Calculated properties

Within r2SCAN ΔSCF on r2SCAN+rVV10 geometries, a C atom (bonded to 2 O, and to O and Zr of the surface) of intact adsorbed CO2 on surface-hydroxylated m-ZrO₂(1̄11) (4.5 OH_br/nm²) (adsorbed at a surface density of 0.75 × 10¹⁴ per cm²) (remark: not checked against measurements; a bond of the surface opens) is found to have an initial-state C 1s chemical shift referenced to C bonded to 2 O atoms in the free CO₂ molecule of -0.30 eV.
Within r2SCAN ΔSCF on r2SCAN+rVV10 geometries, a C atom (bonded to 3 H and C; C-C 1.52 Å; one of 2 alike) of intact adsorbed Ti(OiPr)4 on bare Cu(111) (coverage 0.67 per nm²) (remark: not checked against measurements) is found to have an initial-state part of the C 1s shift (relative to C bonded to 3 H and C in gaseous Ti(OiPr)4, after adding the adsorbate-free surface's work function) of 2.07 eV.
A C atom (in C8H21N2Si; bonded to 3 H and C; one of 3 alike) of reacted SiH2(NEt2)2 (split into C8H21N2Si (on W) and H (on W)) on clean W(110) surface (adsorbed at a surface density of 0.67 × 10¹⁴ per cm²) was studied in r2SCAN ΔSCF on r2SCAN+rVV10 geometries (remark: not checked against measurements; other products may be lower), where its initial-state part of the C 1s shift (relative to C bonded to 3 H and C in gaseous SiH2(NEt2)2, after adding the adsorbate-free surface's work function) equals 1.39 eV.
A C atom (bonded to O and Mo, and to O of the surface) of intact adsorbed Mo(CO)6 on pristine hexagonal La₂O₃(0001) (adsorbed at a surface density of 0.83 × 10¹⁴ per cm²) was studied in r2SCAN ΔSCF on r2SCAN+rVV10 geometries (remark: not checked against measurements; a bond of the surface opens), where its initial-state part of the C 1s shift (relative to C bonded to O and Mo in gaseous hexacarbonylmolybdenum) equals -0.92 eV.